Relaxed structures from a DFT study of SiH3N(CH3)2 adsorbed on Si-terminated IrSi(011) (axes b < a < c) precovered with 7.6 Cl per nm²

They can include metastable forms and reference structures, such as a clean host or a free molecule. Learned potentials proposed many of the starting structures, and made any amorphous part.

A slab (C2Cl12H9Ir48NSi49), relaxed in rev-vdW-DF2 with the first 48 atoms held:
121
Lattice="13.176 0 0 -5.5698 11.9409 0 0 0 27.5" pbc="T T F"
Si 6.923 2.416 6
Si -0.296 2.818 6
Si 2.237 5.401 6
Si 8.194 5.803 6
Si -2.449 8.386 6
Si 3.507 8.788 6
Si 6.04 11.371 6
Si -1.179 11.774 6
Ir 0.398 0.6 6.788
Ir 4.62 2.107 6.788
Ir 8.888 3.585 6.788
Ir -0.066 5.092 6.788
Ir 4.201 6.571 6.788
Ir 8.423 8.078 6.788
Ir -0.485 9.556 6.788
Ir 3.737 11.063 6.788
Ir 6.696 0.194 7.05
Ir 10.963 1.672 7.05
Ir 2.009 3.179 7.05
Ir 6.277 4.657 7.05
Ir -2.677 6.164 7.05
Ir 1.59 7.643 7.05
Ir 5.812 9.15 7.05
Ir -3.096 10.628 7.05
Si 2.703 0.961 7.837
Si 8.66 1.364 7.837
Si 11.193 3.947 7.837
Si 3.973 4.349 7.837
Si 6.506 6.932 7.837
Si -0.713 7.334 7.837
Si 1.82 9.917 7.837
Si 7.777 10.319 7.837
Si 12.434 0.724 8.916
Si 5.215 1.126 8.916
Si 7.747 3.709 8.916
Si 0.528 4.111 8.916
Si 3.061 6.694 8.916
Si 9.018 7.096 8.916
Si -1.625 9.68 8.916
Si 4.331 10.082 8.916
Ir 10.131 0.415 9.704
Ir 1.222 1.894 9.704
Ir 5.444 3.401 9.704
Ir 9.712 4.879 9.704
Ir 0.758 6.386 9.704
Ir 5.025 7.864 9.704
Ir -3.929 9.371 9.704
Ir 0.339 10.849 9.704
Ir -1.376 2.972 9.88
Ir 2.834 4.487 9.881
Ir 2.427 8.942 9.88
Ir 6.636 10.457 9.88
Ir 7.524 1.517 9.979
Ir 7.126 5.968 9.98
Ir -1.848 7.488 9.981
Ir -2.248 11.938 9.978
Si 3.528 2.276 10.744
Si 9.503 2.667 10.741
Si -1.186 5.267 10.743
Si 4.833 5.629 10.742
Si 7.33 8.249 10.741
Si 0.132 8.637 10.74
Si 2.616 11.237 10.741
Si -4.539 11.599 10.742
Si 0.129 2.112 11.893
Si 6.101 2.535 11.853
Si 8.65 5.108 11.853
Si 1.416 5.487 11.895
Si 3.932 8.082 11.895
Si -3.272 8.509 11.854
Si -0.723 11.082 11.853
Si 5.222 11.457 11.892
Ir 10.983 1.839 12.455
Ir 2.152 3.268 12.457
Ir 1.609 7.808 12.457
Ir 5.955 9.237 12.458
Ir 6.338 4.812 12.648
Ir -2.566 6.286 12.648
Ir 6.809 0.316 12.653
Ir -0.507 4.316 12.727
Ir 3.684 5.845 12.725
Ir 3.296 10.287 12.723
Ir -3.032 10.784 12.654
Ir 7.487 11.812 12.723
Ir 4.175 1.405 12.881
Ir 8.436 2.882 12.873
Ir 7.977 7.371 12.871
Ir -0.937 8.853 12.87
Si 9.151 0.619 13.603
Si 1.818 1.091 13.61
Si -0.228 6.59 13.615
Si 5.626 7.06 13.614
Si 4.244 3.686 13.662
Si 10.474 3.909 13.666
Si 8.047 9.653 13.666
Si 1.101 9.88 13.659
Cl 5.569 0.651 14.76
Cl 7.162 3.82 14.755
Cl 9.363 6.618 14.751
Cl -2.199 9.795 14.755
Cl 9.515 0.42 15.637
Cl 1.468 1.327 15.637
Cl 10.719 3.793 15.721
Cl 4.01 3.888 15.715
Cl 0.082 6.415 15.654
Cl 5.336 7.268 15.654
Cl 1.368 9.761 15.711
Cl 7.841 9.835 15.719
H 7.678 2.004 17.345
H 3.908 1.153 17.364
H 5.996 2.583 17.491
H -1.082 10.727 17.803
C 6.775 1.984 17.982
H 2.661 11.664 18.12
Si 4.634 0.202 18.246
N 6.324 0.618 18.172
C 1.751 11.673 18.743
H 1.366 10.645 18.801
H 7.036 2.469 18.944
H 4.083 0.31 19.639
H 7.615 0.051 19.764

A slab (C2Cl12H9Ir48NSi49), relaxed in rev-vdW-DF2 with the first 48 atoms held:
121
Lattice="13.176 0 0 -5.5698 11.9409 0 0 0 27.5" pbc="T T F"
Si 6.923 2.416 6
Si -0.296 2.818 6
Si 2.237 5.401 6
Si 8.194 5.803 6
Si -2.449 8.386 6
Si 3.507 8.788 6
Si 6.04 11.371 6
Si -1.179 11.774 6
Ir 0.398 0.6 6.788
Ir 4.62 2.107 6.788
Ir 8.888 3.585 6.788
Ir -0.066 5.092 6.788
Ir 4.201 6.571 6.788
Ir 8.423 8.078 6.788
Ir -0.485 9.556 6.788
Ir 3.737 11.063 6.788
Ir 6.696 0.194 7.05
Ir 10.963 1.672 7.05
Ir 2.009 3.179 7.05
Ir 6.277 4.657 7.05
Ir -2.677 6.164 7.05
Ir 1.59 7.643 7.05
Ir 5.812 9.15 7.05
Ir -3.096 10.628 7.05
Si 2.703 0.961 7.837
Si 8.66 1.364 7.837
Si 11.193 3.947 7.837
Si 3.973 4.349 7.837
Si 6.506 6.932 7.837
Si -0.713 7.334 7.837
Si 1.82 9.917 7.837
Si 7.777 10.319 7.837
Si 12.434 0.724 8.916
Si 5.215 1.126 8.916
Si 7.747 3.709 8.916
Si 0.528 4.111 8.916
Si 3.061 6.694 8.916
Si 9.018 7.096 8.916
Si -1.625 9.68 8.916
Si 4.331 10.082 8.916
Ir 10.131 0.415 9.704
Ir 1.222 1.894 9.704
Ir 5.444 3.401 9.704
Ir 9.712 4.879 9.704
Ir 0.758 6.386 9.704
Ir 5.025 7.864 9.704
Ir -3.929 9.371 9.704
Ir 0.339 10.849 9.704
Ir -1.376 2.972 9.881
Ir 2.833 4.485 9.881
Ir 2.428 8.943 9.879
Ir 6.636 10.457 9.88
Ir 7.524 1.518 9.98
Ir 7.125 5.967 9.979
Ir -1.848 7.489 9.983
Ir -2.25 11.937 9.974
Si 3.528 2.273 10.744
Si 9.505 2.666 10.74
Si -1.186 5.266 10.743
Si 4.833 5.629 10.741
Si 7.329 8.248 10.74
Si 0.135 8.637 10.734
Si 2.618 11.237 10.74
Si -4.541 11.6 10.742
Si -0.728 11.078 11.849
Si 0.126 2.109 11.894
Si 6.098 2.533 11.853
Si 8.647 5.104 11.852
Si 1.415 5.482 11.895
Si 3.931 8.08 11.894
Si -3.277 8.503 11.852
Si 5.22 11.455 11.895
Ir 10.98 1.835 12.457
Ir 2.15 3.264 12.456
Ir 1.607 7.803 12.45
Ir 5.953 9.236 12.458
Ir 6.804 0.31 12.646
Ir 6.336 4.81 12.648
Ir -2.57 6.281 12.647
Ir -3.035 10.781 12.646
Ir -0.51 4.313 12.726
Ir 3.683 5.842 12.723
Ir 3.295 10.286 12.723
Ir 7.487 11.811 12.727
Ir 4.174 1.404 12.882
Ir 8.43 2.877 12.868
Ir 7.975 7.37 12.872
Ir -0.943 8.844 12.861
Si 9.144 0.617 13.611
Si 1.821 1.087 13.612
Si -0.23 6.587 13.613
Si 5.624 7.057 13.614
Si 1.097 9.873 13.649
Si 4.242 3.683 13.661
Si 10.47 3.905 13.665
Si 8.043 9.65 13.667
Cl 9.359 6.61 14.75
Cl -2.204 9.777 14.744
Cl 5.553 0.615 14.756
Cl 7.155 3.804 14.754
Cl 1.511 1.313 15.65
Cl 9.456 0.44 15.654
Cl 10.721 3.79 15.717
Cl 4.005 3.906 15.71
Cl 0.074 6.419 15.653
Cl 5.331 7.273 15.651
Cl 1.379 9.742 15.697
Cl 7.841 9.835 15.721
H 5.766 1.946 17.495
H -2.62 11.21 17.542
H 4.038 1.58 17.729
H -0.923 9.45 17.934
H 7.433 0.209 17.957
C 5.041 1.429 18.148
N 5.354 0.014 18.225
Si -1.475 10.761 18.378
H 1.334 10.59 18.643
C 1.143 11.672 18.645
H 5.084 1.916 19.144
H 6.916 0.118 19.664
H -1.949 10.612 19.796

A slab (C2Cl12H9Ir48NSi49), relaxed in rev-vdW-DF2 with the first 48 atoms held:
121
Lattice="13.176 0 0 -5.5698 11.9409 0 0 0 27.5" pbc="T T F"
Si 6.923 2.416 6
Si -0.296 2.818 6
Si 2.237 5.401 6
Si 8.194 5.803 6
Si -2.449 8.386 6
Si 3.507 8.788 6
Si 6.04 11.371 6
Si -1.179 11.774 6
Ir 0.398 0.6 6.788
Ir 4.62 2.107 6.788
Ir 8.888 3.585 6.788
Ir -0.066 5.092 6.788
Ir 4.201 6.571 6.788
Ir 8.423 8.078 6.788
Ir -0.485 9.556 6.788
Ir 3.737 11.063 6.788
Ir 6.696 0.194 7.05
Ir 10.963 1.672 7.05
Ir 2.009 3.179 7.05
Ir 6.277 4.657 7.05
Ir -2.677 6.164 7.05
Ir 1.59 7.643 7.05
Ir 5.812 9.15 7.05
Ir -3.096 10.628 7.05
Si 2.703 0.961 7.837
Si 8.66 1.364 7.837
Si 11.193 3.947 7.837
Si 3.973 4.349 7.837
Si 6.506 6.932 7.837
Si -0.713 7.334 7.837
Si 1.82 9.917 7.837
Si 7.777 10.319 7.837
Si 12.434 0.724 8.916
Si 5.215 1.126 8.916
Si 7.747 3.709 8.916
Si 0.528 4.111 8.916
Si 3.061 6.694 8.916
Si 9.018 7.096 8.916
Si -1.625 9.68 8.916
Si 4.331 10.082 8.916
Ir 10.131 0.415 9.704
Ir 1.222 1.894 9.704
Ir 5.444 3.401 9.704
Ir 9.712 4.879 9.704
Ir 0.758 6.386 9.704
Ir 5.025 7.864 9.704
Ir -3.929 9.371 9.704
Ir 0.339 10.849 9.704
Ir -1.376 2.972 9.88
Ir 2.834 4.487 9.88
Ir 2.427 8.942 9.88
Ir 6.637 10.457 9.881
Ir 7.525 1.518 9.978
Ir 7.125 5.968 9.98
Ir -1.849 7.488 9.979
Ir -2.249 11.937 9.979
Si 3.528 2.276 10.744
Si 9.504 2.667 10.74
Si -1.186 5.268 10.743
Si 4.833 5.629 10.744
Si 7.33 8.248 10.742
Si 0.132 8.636 10.741
Si 2.618 11.238 10.739
Si -4.538 11.597 10.744
Si 0.128 2.114 11.891
Si 6.1 2.537 11.853
Si 8.65 5.11 11.853
Si 1.418 5.488 11.895
Si 3.934 8.082 11.896
Si -3.271 8.513 11.854
Si -0.726 11.081 11.852
Si 5.223 11.458 11.893
Ir 10.982 1.84 12.455
Ir 2.153 3.27 12.457
Ir 1.611 7.808 12.457
Ir 5.956 9.238 12.46
Ir 6.808 0.316 12.642
Ir -2.565 6.289 12.646
Ir -0.507 4.318 12.728
Ir 6.34 4.812 12.652
Ir 3.685 5.844 12.728
Ir 3.298 10.289 12.722
Ir -3.032 10.787 12.663
Ir 7.487 11.814 12.724
Ir 4.173 1.406 12.883
Ir 8.436 2.882 12.872
Ir 7.978 7.375 12.874
Ir -0.935 8.854 12.871
Si 9.149 0.62 13.61
Si 1.815 1.098 13.608
Si -0.227 6.591 13.614
Si 5.628 7.06 13.617
Si 4.245 3.685 13.668
Si 10.474 3.909 13.666
Si 8.047 9.656 13.668
Si 1.104 9.88 13.655
Cl 5.564 0.631 14.748
Cl 7.163 3.811 14.755
Cl 9.364 6.615 14.751
Cl -2.198 9.784 14.764
Cl 9.472 0.437 15.647
Cl 1.433 1.364 15.63
Cl 10.726 3.793 15.718
Cl 4.029 3.869 15.725
Cl 0.076 6.425 15.657
Cl 5.333 7.271 15.654
Cl 1.391 9.759 15.703
Cl 7.841 9.842 15.722
H -2.057 11.659 17.01
H 4.146 1.338 17.406
H 6.704 1.791 17.524
C 3.989 0.325 17.8
H -0.903 9.676 17.843
N -0.323 11.667 18.2
Si 6.651 0.699 18.535
H 2.267 11.742 18.472
H 3.274 0.386 18.645
C -0.435 10.29 18.634
H 0.556 9.869 18.854
H -1.063 10.196 19.542
H 6.604 1.324 19.9

A slab (C2Cl12H9Ir48NSi49), relaxed in rev-vdW-DF2 with the first 48 atoms held:
121
Lattice="13.176 0 0 -5.5698 11.9409 0 0 0 27.5" pbc="T T F"
Si 6.923 2.416 6
Si -0.296 2.818 6
Si 2.237 5.401 6
Si 8.194 5.803 6
Si -2.449 8.386 6
Si 3.507 8.788 6
Si 6.04 11.371 6
Si -1.179 11.774 6
Ir 0.398 0.6 6.788
Ir 4.62 2.107 6.788
Ir 8.888 3.585 6.788
Ir -0.066 5.092 6.788
Ir 4.201 6.571 6.788
Ir 8.423 8.078 6.788
Ir -0.485 9.556 6.788
Ir 3.737 11.063 6.788
Ir 6.696 0.194 7.05
Ir 10.963 1.672 7.05
Ir 2.009 3.179 7.05
Ir 6.277 4.657 7.05
Ir -2.677 6.164 7.05
Ir 1.59 7.643 7.05
Ir 5.812 9.15 7.05
Ir -3.096 10.628 7.05
Si 2.703 0.961 7.837
Si 8.66 1.364 7.837
Si 11.193 3.947 7.837
Si 3.973 4.349 7.837
Si 6.506 6.932 7.837
Si -0.713 7.334 7.837
Si 1.82 9.917 7.837
Si 7.777 10.319 7.837
Si 12.434 0.724 8.916
Si 5.215 1.126 8.916
Si 7.747 3.709 8.916
Si 0.528 4.111 8.916
Si 3.061 6.694 8.916
Si 9.018 7.096 8.916
Si -1.625 9.68 8.916
Si 4.331 10.082 8.916
Ir 10.131 0.415 9.704
Ir 1.222 1.894 9.704
Ir 5.444 3.401 9.704
Ir 9.712 4.879 9.704
Ir 0.758 6.386 9.704
Ir 5.025 7.864 9.704
Ir -3.929 9.371 9.704
Ir 0.339 10.849 9.704
Ir -1.376 2.972 9.88
Ir 2.834 4.487 9.88
Ir 2.427 8.942 9.88
Ir 6.637 10.457 9.881
Ir 7.524 1.517 9.977
Ir 7.125 5.968 9.98
Ir -1.849 7.488 9.978
Ir -2.249 11.937 9.979
Si 3.528 2.276 10.743
Si 9.503 2.667 10.74
Si -1.187 5.267 10.743
Si 4.833 5.629 10.743
Si 7.33 8.248 10.742
Si 0.131 8.636 10.741
Si 2.618 11.237 10.738
Si -4.538 11.597 10.744
Si 0.127 2.112 11.891
Si 6.099 2.535 11.853
Si 8.649 5.108 11.853
Si 1.417 5.486 11.895
Si 3.933 8.08 11.895
Si -3.272 8.511 11.854
Si -0.727 11.079 11.851
Si 5.222 11.456 11.893
Ir 10.981 1.838 12.455
Ir 2.152 3.268 12.456
Ir 1.61 7.806 12.456
Ir 5.955 9.236 12.459
Ir 6.807 0.314 12.64
Ir 6.339 4.81 12.65
Ir -2.566 6.287 12.645
Ir -0.508 4.316 12.727
Ir 3.684 5.842 12.727
Ir 3.296 10.287 12.721
Ir -3.033 10.784 12.661
Ir 7.486 11.812 12.723
Ir 4.172 1.403 12.88
Ir 8.435 2.881 12.872
Ir 7.977 7.372 12.873
Ir -0.935 8.853 12.871
Si 9.147 0.619 13.609
Si 1.814 1.095 13.608
Si -0.228 6.589 13.613
Si 5.627 7.058 13.616
Si 4.244 3.682 13.667
Si 10.473 3.907 13.666
Si 8.046 9.653 13.667
Si 1.103 9.878 13.655
Cl 5.563 0.628 14.746
Cl 9.362 6.613 14.749
Cl 7.161 3.809 14.753
Cl -2.2 9.782 14.764
Cl 9.471 0.434 15.646
Cl 1.44 1.356 15.632
Cl 10.726 3.791 15.718
Cl 4.027 3.87 15.723
Cl 0.077 6.421 15.656
Cl 5.332 7.269 15.653
Cl 1.389 9.759 15.704
Cl 7.839 9.839 15.721
H -2.01 11.65 17.036
H 4.141 1.36 17.382
H 6.689 1.906 17.474
C 4.023 0.353 17.805
H -0.788 9.733 17.92
N -0.265 11.75 18.207
Si 6.672 0.841 18.516
H 2.319 11.925 18.478
H 3.314 0.413 18.656
C -0.326 10.383 18.685
H 0.682 10.001 18.898
H -0.935 10.297 19.607
H 6.601 1.501 19.862

A slab (C2Cl12H9Ir48NSi49), relaxed in rev-vdW-DF2 with the first 48 atoms held:
121
Lattice="13.176 0 0 -5.5698 11.9409 0 0 0 27.5" pbc="T T F"
Si 6.923 2.416 6
Si -0.296 2.818 6
Si 2.237 5.401 6
Si 8.194 5.803 6
Si -2.449 8.386 6
Si 3.507 8.788 6
Si 6.04 11.371 6
Si -1.179 11.774 6
Ir 0.398 0.6 6.788
Ir 4.62 2.107 6.788
Ir 8.888 3.585 6.788
Ir -0.066 5.092 6.788
Ir 4.201 6.571 6.788
Ir 8.423 8.078 6.788
Ir -0.485 9.556 6.788
Ir 3.737 11.063 6.788
Ir 6.696 0.194 7.05
Ir 10.963 1.672 7.05
Ir 2.009 3.179 7.05
Ir 6.277 4.657 7.05
Ir -2.677 6.164 7.05
Ir 1.59 7.643 7.05
Ir 5.812 9.15 7.05
Ir -3.096 10.628 7.05
Si 2.703 0.961 7.837
Si 8.66 1.364 7.837
Si 11.193 3.947 7.837
Si 3.973 4.349 7.837
Si 6.506 6.932 7.837
Si -0.713 7.334 7.837
Si 1.82 9.917 7.837
Si 7.777 10.319 7.837
Si 12.434 0.724 8.916
Si 5.215 1.126 8.916
Si 7.747 3.709 8.916
Si 0.528 4.111 8.916
Si 3.061 6.694 8.916
Si 9.018 7.096 8.916
Si -1.625 9.68 8.916
Si 4.331 10.082 8.916
Ir 10.131 0.415 9.704
Ir 1.222 1.894 9.704
Ir 5.444 3.401 9.704
Ir 9.712 4.879 9.704
Ir 0.758 6.386 9.704
Ir 5.025 7.864 9.704
Ir -3.929 9.371 9.704
Ir 0.339 10.849 9.704
Ir -1.376 2.972 9.88
Ir 2.833 4.486 9.88
Ir 2.427 8.943 9.88
Ir 6.636 10.457 9.88
Ir 7.524 1.517 9.982
Ir 7.125 5.968 9.979
Ir -1.848 7.488 9.981
Ir -2.248 11.937 9.976
Si 3.527 2.275 10.743
Si 9.505 2.667 10.739
Si -1.186 5.266 10.742
Si 4.832 5.629 10.741
Si 7.329 8.248 10.74
Si 0.133 8.637 10.738
Si 2.615 11.238 10.743
Si -4.54 11.599 10.741
Si 0.127 2.11 11.893
Si 6.098 2.532 11.854
Si 8.648 5.105 11.852
Si 1.415 5.485 11.895
Si 3.93 8.081 11.895
Si -3.274 8.504 11.852
Si -0.724 11.08 11.853
Si 5.219 11.455 11.893
Ir 10.981 1.837 12.454
Ir 2.15 3.267 12.457
Ir 1.608 7.806 12.456
Ir 5.953 9.235 12.457
Ir 6.337 4.809 12.646
Ir -2.568 6.282 12.647
Ir -3.034 10.781 12.647
Ir 6.805 0.312 12.66
Ir -0.509 4.314 12.726
Ir 3.683 5.842 12.723
Ir 3.295 10.286 12.724
Ir 7.485 11.81 12.722
Ir 4.172 1.403 12.879
Ir 8.432 2.876 12.87
Ir 7.976 7.37 12.871
Ir -0.941 8.847 12.865
Si 9.15 0.617 13.611
Si 1.819 1.087 13.603
Si -0.23 6.588 13.613
Si 5.625 7.056 13.614
Si 4.244 3.683 13.66
Si 10.471 3.905 13.664
Si 8.044 9.651 13.665
Si 1.097 9.879 13.655
Cl 7.162 3.814 14.748
Cl 9.361 6.613 14.749
Cl 5.554 0.649 14.766
Cl -2.204 9.786 14.751
Cl 9.504 0.425 15.642
Cl 1.483 1.315 15.64
Cl 10.72 3.79 15.717
Cl 4.023 3.876 15.712
Cl 0.079 6.413 15.652
Cl 5.334 7.265 15.652
Cl 1.371 9.746 15.708
Cl 7.84 9.834 15.719
H -2.285 11.581 17.369
H 7.119 0.244 17.598
H 6.637 2.67 17.608
H -0.637 10.928 17.569
C -1.394 11.582 18.021
H 2.827 1.972 18.059
N 4.689 0.991 18.167
Si 6.391 1.353 18.265
C 3.728 1.941 18.694
H 4.16 2.952 18.723
H -1.695 11.15 18.997
H 6.849 1.466 19.69
H 3.408 1.671 19.72
